First-principles data

Nb2NiPt in C2/m was studied in DFT (PBEsol), where its ΔEf equals -0.40 eV atom⁻¹.
In2TeS5 in P1 was studied in SevenNet-l3i5+D3(BJ) (machine-learned potential), where its ΔEf equals -0.34 eV atom⁻¹.
TiVWFeCo₈ in Cm was studied in DFT (PBEsol), where its ΔEf equals -0.20 eV atom⁻¹.
V₂W₃Sn in Cmmm was studied in DFT (r2SCAN), where its ΔEf equals 0.22 eV atom⁻¹.
Within SCAN+rVV10, SrRhO₆At in P312 is found to have a ΔEf of -1.41 eV atom⁻¹.
AuAlSe₂ in I4̄2d was studied in WC (remark: doubtful: it includes the strain energy of another functional's geometry), where its ΔEf equals -0.45 eV atom⁻¹.
Within DFT (PBEsol), NaLiZnTe₂ in P3m1 is found to have a ΔEf of -0.74 eV atom⁻¹.
Within DFT (PBEsol), AlGa₇B₁₆ in P6/mmm is found to have a ΔEf of 0.29 eV atom⁻¹.
Y₆Cu₆TeSe₂ in P6̄2m was studied in PET-OMAD-S (machine-learned potential), where its ΔEf equals -0.80 eV atom⁻¹.
Al₂B₆N₅P₃ in P3m1 was studied in TM (remark: doubtful: it includes the strain energy of another functional's geometry), where its ΔEf equals -0.51 eV atom⁻¹.
Within PET-OMat-S (machine-learned potential), Mn₃Co₅Ni₂ in P4mm (remark: not the ground state) is found to have a ΔEf of 0.01 eV atom⁻¹.
A freestanding sheet of Sn₂ZrF₈ in C2/m (thickness 1 layer) was studied in r2SCAN+rVV10 (remark: doubtful: it includes the strain energy of another functional's geometry), where its ΔEf equals -3.11 eV atom⁻¹.